Simulation summary

tetragonal BaTiO3 (P4mm), Bi on Ba's site
functional: DFT (r2SCAN)
remark: the perfect host is probably unstable at 0 K
Bader charge on Bi for defect charge state q = +1: 1.96 e

ordered In0.25Al0.75P (P-43m), Bi_In, atomically ordered alloy
functional: DFT (r2SCAN)
Bader charge on Bi for defect charge state q = +2: 0.80 e
Bader charge on Bi for defect charge state q = +1: 0.81 e
Bader charge on Bi for defect charge state q = 0: 0.82 e